First-principles data

1. SiMe4 adsorbed on amorphous Si3N4 with 4.3 NH2 and 4.3 NH per nm², coverage 0.86 per nm², intact: HSE06-D3//r²SCAN+rVV10 (remark: not checked against measurements; one small patch, and a learned potential made the glass; the surface is metastable, as it has a lower form) adsorption energy (negative if bound) -0.57 eV
2. adsorbed SiCl4 on an isolated S-deficient MoS2 monolayer, one out of every 16 upper-face S atoms being absent, coverage 0.72 per nm², intact: RPA@PBEsol//r²SCAN+rVV10 (remark: not checked against measurements) adsorption energy (negative if bound) -0.37 eV